rock-salt CaO (Fm-3m) (-1.6% biaxial strain in the (111) plane) was studied in DFT-LDA, where its lowest zone-center optical phonon frequency (negative if imaginary) equals 305.9 cm⁻¹, its ⟨ε_∞⟩ equals 3.895, its polarization-averaged long-wavelength refractive index equals 1.974 and its optical birefringence (extraordinary minus ordinary) equals 0.013. Measurements on unstrained CaO (Fm-3m) find an electronic permittivity of 3.27. Measurements on unstrained CaO (NaCl type, Fm-3m) find a refractive index of 1.84 (average over various wavelengths).